Simulation summary

crystal, symmetry, theory, result, experimental value
AlZn₃Cu₄, I4/mmm, HSE06, elastic stiffness coefficient c33 129.2 GPa; elastic stiffness coefficient c44 98.86 GPa; VRH Poisson's ratio 0.314; polycrystalline longitudinal sound velocity 4.849 km/s; shear sound speed (polycrystalline) 2.525 km/s; ΘD (elastic) 357.4 K, -
Bi4Se4IBr2Cl, Cm, optPBE-vdW, directional harmonic mean hole mass ⟨1/mh*⟩⁻¹ 2.440 m_e; energy relative to the composition-weighted average of Bi₂Se₂IBr and Bi₂Se₂BrCl in their Pm forms 2.828 meV per atom, -
ZnCd₃Se₄, I4̄2m, PBEsol, mean atomic volume 26.6 Å^3/atom, -
β-BeO, -, LDA, strong-absorption onset (α = 10 μm⁻¹) 8.035 eV; reflectance at 589 nm 7.344 %; refractive index at a wavelength of 589 nm 1.744; extinction coefficient at 589 nm 0.000; refractive index at a wavelength of 193 nm 1.926; extinction coefficient at 193 nm 0.000, "BeO (phase not stated): refractive index 1.73 (at 589 nm, single value)"